{"formula": "TiHfSi", "sg": "No. 129", "xc": "PET-OMat-S (machine-learned potential)", "remark": "without LO-TO splitting", "highest Γ-point phonon frequency [cm-1]": 339}
{"formula": "CrTl2AgCl6", "sg": "No. 12", "xc": "DFT-PBEsol", "remark": "without LO-TO splitting", "highest Γ-point phonon frequency [cm-1]": 308}
{"formula": "Nb3TiC3", "sg": "No. 160", "xc": "MACE-MPA-0 (machine-learned potential)", "remark": "without LO-TO splitting", "highest Γ-point phonon frequency [cm-1]": 619}
{"formula": "GaAl3BAs5", "sg": "R3m", "xc": "DFT-PBEsol", "remark": "without LO-TO splitting", "highest Γ-point phonon frequency [cm-1]": 632}
{"formula": "AlCu2Y3", "sg": "No. 123", "xc": "DFT-PBEsol", "remark": "without LO-TO splitting", "highest Γ-point phonon frequency [cm-1]": 244}
{"formula": "InCdTlBr6", "sg": "No. 149", "xc": "PET-OMAD-S (machine-learned potential)", "remark": "without LO-TO splitting", "highest Γ-point phonon frequency [cm-1]": 176}
{"formula": "ScYN2", "sg": "No. 12", "xc": "PET-MAD-S 1.6 (machine-learned potential)", "remark": "without LO-TO splitting", "highest Γ-point phonon frequency [cm-1]": 612}
{"formula": "Ni3CoFe", "sg": "No. 63", "xc": "DFT-PBEsol", "remark": "without LO-TO splitting", "highest Γ-point phonon frequency [cm-1]": 289}
{"formula": "Mg2ScSn3", "sg": "Cmmm", "xc": "BEEF-vdW", "remark": "without LO-TO splitting", "highest Γ-point phonon frequency [cm-1]": 202}
{"formula": "Al2Zn2Mg7", "sg": "No. 12", "xc": "MACE-MPA-0 (machine-learned potential)", "remark": "without LO-TO splitting", "highest Γ-point phonon frequency [cm-1]": 278}
{"formula": "CaAlF6", "sg": "Fm-3m", "xc": "SevenNet-0 (machine-learned potential)", "remark": "without LO-TO splitting", "highest Γ-point phonon frequency [cm-1]": 531}
{"formula": "SrSn2Se3", "sg": "Pmc21", "xc": "PET-OMAD-S (machine-learned potential)", "remark": "without LO-TO splitting", "highest Γ-point phonon frequency [cm-1]": 180}
{"formula": "NiCoFe3", "sg": "No. 160", "xc": "DFT-PBEsol", "remark": "not the ground state; without LO-TO splitting", "highest Γ-point phonon frequency [cm-1]": 319}
{"formula": "AgBa2LiP2", "sg": "No. 187", "xc": "DFT-PBEsol", "remark": "without LO-TO splitting", "highest Γ-point phonon frequency [cm-1]": 365}
{"formula": "PbFe2HfO6", "sg": "Pmn21", "xc": "DFT-PBEsol", "remark": "not the ground state; doubtful; without LO-TO splitting", "highest Γ-point phonon frequency [cm-1]": 585}
{"formula": "Ti3KO6", "sg": "No. 11", "xc": "SevenNet-0 (machine-learned potential)", "remark": "without LO-TO splitting", "highest Γ-point phonon frequency [cm-1]": 581}
{"formula": "AgIn2AsSe2", "sg": "I-4m2", "xc": "DFT-PBEsol", "remark": "without LO-TO splitting", "highest Γ-point phonon frequency [cm-1]": 216}
{"formula": "FrInO2", "sg": "I-42d", "xc": "DFT-PBEsol", "remark": "without LO-TO splitting", "highest Γ-point phonon frequency [cm-1]": 657}
{"formula": "CuRu2Sc3", "sg": "No. 123", "xc": "PET-OMat-S (machine-learned potential)", "remark": "without LO-TO splitting", "highest Γ-point phonon frequency [cm-1]": 278}
{"formula": "Co9WTa2", "sg": "No. 164", "xc": "PET-OMat-S (machine-learned potential)", "remark": "without LO-TO splitting", "highest Γ-point phonon frequency [cm-1]": 274}
{"formula": "In2CuAgS4", "sg": "No. 121", "xc": "DFT-PBEsol", "remark": "without LO-TO splitting", "highest Γ-point phonon frequency [cm-1]": 322}
{"formula": "Fe5AlSi4", "sg": "P4/mmm", "xc": "MACE-MPA-0 (machine-learned potential)", "remark": "without LO-TO splitting", "highest Γ-point phonon frequency [cm-1]": 364}
{"formula": "Zn2IrY8", "sg": "No. 12", "xc": "DFT-PBEsol", "remark": "without LO-TO splitting", "highest Γ-point phonon frequency [cm-1]": 182}
{"formula": "TiTa2W2Mo4", "sg": "C2/m", "xc": "PET-MAD-S 1.6 (machine-learned potential)", "remark": "without LO-TO splitting", "highest Γ-point phonon frequency [cm-1]": 253}